When a (110)-oriented surface of Co-Pt-Ni-Al compound CoPtNiAl3 (C2/m) (4.9 Å film) is calculated with PBE, the mean NN distance is 2.422 angstrom, the slab thickness between the outermost nuclei is 3.645 angstrom and the shortest interatomic distance is 2.387 angstrom.
When a (11-20)-oriented surface of YInAl2N4 (yttrium indium aluminum nitride) (R3m) (4.7 Å film) is calculated with PBEsol, the mean NN distance is 1.926 angstrom, the slab thickness between the outermost nuclei is 4.324 angstrom and the shortest interatomic distance is 1.790 angstrom.
We ran PBE on a (110)-oriented surface of Li-Ag-Sn compound Li2AgSn (F-43m) (7.0 Å film) and found that its mean NN distance is 2.734 angstrom, its slab thickness between the outermost nuclei is 5.059 angstrom and its shortest interatomic distance is 2.666 angstrom.
When a sheet of HfZrSe4 (P21/m) (1 layer) is calculated with PBE+D3(BJ), the mean NN distance is 2.676 angstrom, the out-of-plane distance between the outermost atoms is 3.196 angstrom, the unit-cell edge length a is 3.757 angstrom and the lattice constant b is 12.94 angstrom.
We ran PBEsol on a (001)-oriented surface of Pd (7.8 Å film) and found that its mean NN distance is 2.714 angstrom, its slab thickness between the outermost nuclei is 5.727 angstrom and its shortest interatomic distance is 2.714 angstrom.
When a (100)-oriented surface of ordered Zr0.5Ti0.5GeSi (C2) (8.8 Å film) is calculated with PBE, the mean NN distance is 2.578 angstrom, the slab thickness between the outermost nuclei is 6.859 angstrom and the shortest interatomic distance is 2.396 angstrom.
When a sheet of Bi5SbTe9 (Cm) (2 layers) is calculated with PBE+D3(BJ), the mean NN distance is 3.073 angstrom, the out-of-plane distance between the outermost atoms is 17.75 angstrom and the mean interlayer distance is 10.17 angstrom.
We ran r2SCAN on a (001)-oriented surface of Ti-Cu compound TiCu2 (Cmcm) (8.7 Å film) and found that its mean NN distance is 2.548 angstrom, its slab thickness between the outermost nuclei is 6.676 angstrom and its shortest interatomic distance is 2.535 angstrom.